First-principles data

Formula  Space group  Method  Energy of formation [eV/atom]
AgF8LiPd2  Cmmm, orthorhombic  DFT (r2SCAN)  -1.7
SrAg2In2  C2/m  DFT (r2SCAN)  -0.3
Cs2O12Pu3Ru  C2/m, monoclinic  DFT (r2SCAN)  -2.3
RbS6Sb  P2_1/c, monoclinic  r2SCAN+rVV10  -0.4